{"formula": "CsRbCdCl4", "sg": "I4mm", "xc": "r2SCAN+rVV10", "shortest Cd–Cl distance [angstrom]": 2.60, "shortest Rb–Cl distance [angstrom]": 3.32, "shortest Cs–Cl distance [angstrom]": 3.33}
{"formula": "Ni-Cu compound NiCu7", "sg": "Fm-3m", "xc": "r2SCAN", "avg. Bader charge (Ni) [e]": -0.10, "avg. Bader charge (Cu) [e]": 0.01}
{"formula": "BiF3", "sg": "P63/mmc", "xc": "HSE06", "calculated Eg (direct) [eV]": 6.79, "calculated band gap with SOC [eV]": 5.70, "calculated direct band gap with SOC [eV]": 5.72}
{"formula": "magnesium scandium tungsten oxide (Mg2ScWO6)", "sg": "P1", "xc": "r2SCAN+U", "formation energy [eV/atom]": -2.94}
{"formula": "yttrium iron aluminum oxide (Y2FeAlO6)", "sg": "P21/c", "xc": "r2SCAN+U", "max. atomic-sphere spin moment ms [μB]": 3.99, "energy of the lowest competing magnetic order relative to the lowest altermagnetic order [meV per magnetic atom]": -0.9}
{"formula": "palladium phosphide (Pd4P)", "sg": "I41/a", "xc": "r2SCAN", "single-crystal elastic constant C11 [GPa]": 232, "single-crystal elastic constant C12 [GPa]": 111, "single-crystal elastic constant C13 [GPa]": 140, "single-crystal elastic constant C33 [GPa]": 242, "single-crystal elastic constant C44 [GPa]": 42.8, "single-crystal elastic constant C66 [GPa]": 21.7}
{"formula": "rhodium gallium antimonide (Rh5Ga2Sb)", "sg": "Pbam", "xc": "r2SCAN", "net spin magnetisation including spin-orbit coupling [μB per formula unit]": 0.17}
{"formula": "MnPd9In2", "sg": "P4/mmm", "xc": "r2SCAN", "avg. Bader charge (Mn) [e]": 0.97, "avg. Bader charge (Pd) [e]": -0.30, "avg. Bader charge (In) [e]": 0.85}
{"formula": "Mg-Ta-Ir compound MgTaIr2", "sg": "Pmmm", "xc": "r2SCAN", "ωp [eV]": 5.58, "root mean square (RMS) electron velocity on the Fermi surface [×10⁵ m/s]": 6.26, "interconnect figure of merit ρλ [×10⁻¹⁶ Ω m²]": 11.1, "minimum plasma energy ħω_p [eV]": 2.48, "maximum plasma energy ħω_p [eV]": 7.33, "electrical resistivity times electron mean free path (ρ·λ) for transport along the best axis [×10⁻¹⁶ Ω m²]": 7.15}
{"formula": "strontium nitride", "sg": "C2/m", "xc": "r2SCAN", "mean atomic volume [Å^3/atom]": 21.3}
{"formula": "Ba-Ag-Sn compound BaAg2Sn", "sg": "R-3m", "xc": "r2SCAN", "interband ε2 at 3 eV": 6.9, "interband ε2 at 5 eV": 4.2}
{"formula": "hexagonal perovskite Ba3ErRu2O9", "xc": "r2SCAN shifted to the HSE06 gap", "long-wavelength limit of the optical refractive index n∞": 2.44, "electronic part of the relative permittivity (εel)": 5.96, "refractive index n (λ = 589 nm)": 2.35, "optical birefringence (λ → ∞)": 0.350, "birefringence (λ = 589 nm)": 0.818, "E_onset (direct absorption, α = 1/μm) [eV]": 1.69}
{"formula": "lanthanum iridium silicide (La2IrSi3)", "sg": "P6/mmm", "xc": "r2SCAN", "interband ε2 at 0.5 eV": 43, "interband ε2 at 0.75 eV": 30, "interband ε2 at 1 eV": 20, "interband ε2 at 1.25 eV": 18, "interband ε2 at 1.5 eV": 15, "interband ε2 at 2 eV": 22}
{"formula": "Ta4GeC2S", "sg": "P-6m2", "xc": "r2SCAN", "interband ε2 at 3 eV": 12, "interband ε2 at 5 eV": 11}
{"formula": "yttrium scandium bismuth antimonide (Y2Sc2BiSb)", "sg": "I4mm", "xc": "r2SCAN+rVV10", "shortest Sc–Sb distance [angstrom]": 3.05, "shortest Sc–Bi distance [angstrom]": 3.11, "shortest Y–Sb distance [angstrom]": 3.15}
{"formula": "VS3O9", "sg": "Cc", "xc": "r2SCAN+U", "formation energy [eV/atom]": -1.52}